| crystal | symmetry | system | expt. | theory | remark | result |
|---|---|---|---|---|---|---|
| Al₃Mn | P4₂/mnm, No. 136 | +1.6% (001) biaxial strain | - | DFT (PBEsol) | - | strain normal to the (001) plane -2.087 % |
| InCdKCl₆ | P312, No. 149 | - | - | DFT (PBEsol) | - | formation energy -1.36 eV per atom |
| α-bismuth oxide | P2₁/c, No. 14 | +3% (001) biaxial strain | unstrained Bi2O3 (β, tetragonal, P-421c): band gap = 2.58 eV | hybrid DFT (HSE06) | - | calculated smallest direct gap 3.621 eV |
| TiCsI₃ | P6₃/mmc, No. 194 | -1% (101̄0) biaxial strain | - | DFT (r2SCAN) | - | net magnetic moment 0.40 μB per atom |
| AlMoO₂ | R3̄m, No. 166 | - | - | DFT (r2SCAN) | - | volume 11.0 Å³ per atom |
| PbSn₂MgTe₄ | P2/m, No. 10 | - | - | PET-MAD-S 1.6 (machine-learned potential) | without LO-TO splitting | highest zone-center phonon frequency 164 cm⁻¹ |
| In₂B₂NAs₃ | Amm2, No. 38 | at p = 3 GPa | - | DFT (r2SCAN) | - | lattice constant a 2.740 Å; lattice constant b 7.240 Å; lattice constant c 13.78 Å; density 5.952 g/cm³; mean distance to the nearest neighbour 2.027 Å; shortest distance from N to its first shell of neighbours 1.491 Å |
| PtCo₄Fe₅ | P4/mmm, No. 123 | - | - | EAM (force field) | doubtful: it relaxed to a cell whose proportions differ from the given one's by over 8% | lowest optical phonon at the zone centre (negative if imaginary) 75.30 cm⁻¹ |